First-principles data

With BEEF-vdW on rescaled rev-vdW-DF2 geometries, we obtain for Al/Ru-terminated RuAl(110) with one Ru atom in the outermost plane replaced by Ti (remark: the same calculation in rev-vdW-DF2 missed its lab check on pure metals) a substitutional formation energy E_form (Ti supplied by solid titanium, Ru removed to solid ruthenium) of -0.53 eV and an E_segr from a like site at 4.2 Å depth to this site (negative if exothermic) of -0.52 eV.
Calculations on S substituting for one Ir atom 2.2 Å beneath the stepped Ir(211) surface with r²SCAN+rVV10 on rescaled rev-vdW-DF2 geometries (remark: the same calculation in rev-vdW-DF2 missed its lab check on pure metals; metastable, as the impurity lies over 1 eV lower away from the site) yield a S-for-Ir substitutional energy with μ(S) = E(H2S, gas) − E(H2, gas) and μ(Ir) = E(solid Ir) per atom of 2.05 eV and an E_segr from a like site at 4.6 Å depth to this site (negative if exothermic) of -0.66 eV.